BaCa3Se4 (barium calcium selenide) (space group #166), temperature: 300, bands: hse06, carriers: holes, doping: 19; AMSET (r2SCAN's bands fitted to HSE06's, with spin-orbit coupling); AMSET thermopower at 300 K for 10¹⁹ cm⁻³ hole doping: 259 μV/K